r2SCAN run on Sn₃Ag₂Ca₃ [Cmcm] (remark: metallic, and in good metals electrons carry most of the heat) finished: bulk over shear modulus = 1.77, longitudinal sound speed = 4.05 km/s, transverse sound speed = 2.30 km/s, mean sound speed = 2.56 km/s, Debye temperature = 256 K, minimum lattice thermal conductivity = 0.55 W/(m K)
r²SCAN+rVV10 run on CuTlFr₂I₆ [Fm3̄m] finished: nearest neighbours (Cu–I) = 2.78 Å, nearest neighbours (Tl–I) = 3.08 Å, nearest neighbours (Fr–I) = 4.14 Å
r2SCAN run on Ti5NbFe4 [P4/mmm] finished: unscreened plasma energy of free electrons = 3.15 eV, least unscreened plasma energy over polarisations = 2.27 eV, lowest plasmon = 10.22 eV, sunlight absorbed by an opaque piece = 42 %, daylight through a 10 nm film = 13 %, width of hyperbolic range = 0.00 eV
r2SCAN run on Al₈Ir₂Mo [Immm] finished: magnetisation = 0.039 T, spin polarisation at Fermi level = 30 %
r²SCAN+U run on NiAs₂O₄ [P4₂/mbc] finished: hole mass (in the ab plane) = 2.0 m_e, hole mass (along c) = 1.4 m_e
r²SCAN+rVV10 shifted to the HSE06 gap run on GdSbI₆ [C2] finished: refractive index at 589 nm (perpendicular to the ab plane) = 2.46, refractive index at 589 nm (along b) = 2.54, refractive index at 589 nm (along a) = 2.54
r2SCAN run on Co2RhPd [P4/mmm] finished: field gradient Vzz (Pd) = 3.21 ×10²¹ V/m², field gradient's asymmetry (Pd) = 0.00, quadrupole coupling size (Pd) = 51.1 MHz, highest NQR line (Pd) = 15.3 MHz
r2SCAN run on ordered Ba₁.₅Sr₁.₅Ge₂ [Amm2] finished: states at the Fermi level = 0.84 per eV per atom
r2SCAN run on Al₅Pd₄Nb [P4/mmm] finished: nearest neighbours (Pd–Al) = 2.62 Å, nearest neighbours (Nb–Al) = 2.87 Å
r2SCAN run on MnPd4Pt [Cmmm] finished: reflectance (450 nm) = 62 %, reflectance (550 nm) = 60 %, reflectance (633 nm) = 66 %, reflectance (650 nm) = 66 %
r2SCAN run on Sn₄RhNi [P4/mmm] finished: colour CIELAB (L*) = 81, colour CIELAB (a*) = -4, colour CIELAB (b*) = 4, colour CIELAB (C*) = 6
r2SCAN run on Y3Zn2In4 [C2/m] finished: wavelength (dip in reflectance) = 600 nm, reflectance (dip in reflectance) = 49 %
r2SCAN run on PtPd₂Rh [P4/mmm] finished: mean Bader basin volume (Rh) = 14.3 Å³, mean Bader basin volume (Pd) = 14.2 Å³, mean Bader basin volume (Pt) = 16.6 Å³
r2SCAN run on LaRhAsF [P4/nmm] finished: interband ε2 (3 eV) = 7.3, interband ε2 (5 eV) = 4.7
r2SCAN run on PtPdSb [P4/nmm] finished: volume = 18.2 Å³/atom
r2SCAN run on Ni₄YAs₂ [R3̄m] finished: width of hyperbolic range = 0.00 eV, mean interband ε2 from 800 to 2500 nm = 35
r2SCAN run on Y2Mg3Au9 [C222] finished: states at Fermi level with spin-orbit coupling = 0.41 per eV per atom
r²SCAN+U run on MoLiNaCl₆ [P3̄1c] finished: net moment = 0.22 μB/atom
r²SCAN+U run on MgFe2Mo2O8Cl2 [C2/m] finished: energy of formation = -1.93 eV/atom
r2SCAN run on Zr2FeIr [Fm-3m], 193Ir Mössbauer spectrum finished: isomer shift against Ir metal (Ir) = 2.16 mm/s, quadrupole splitting (Ir) = 0.00 mm/s
r²SCAN+rVV10 run on C₁₈H₂₀N₂O₄S₂ [P1̄] finished: electrons per atom (filled shells, C 2p) = 2.9, band centre from the valence band top (filled shells, C 2p) = -4.54 eV, electrons per atom (filled shells, H 1s) = 0.7, band centre from the valence band top (filled shells, H 1s) = -5.26 eV, electrons per atom (filled shells, O 2p) = 4.8, band centre from the valence band top (filled shells, O 2p) = -2.91 eV
r2SCAN run on Sc2TeO6 [P321] finished: mean Bader charge (Sc) = 2.17 e, mean Bader charge (Te) = 3.48 e, mean Bader charge (O) = -1.30 e
r²SCAN+U run on KW₆O₂₂P₂ [Pm] finished: electrons per atom (filled shells, O 2p) = 4.9, band centre from the Fermi level (filled shells, O 2p) = -5.69 eV
r2SCAN run on Pt₂MgYP₂ [P6₃/mmc] finished: volume = 17.6 Å³/atom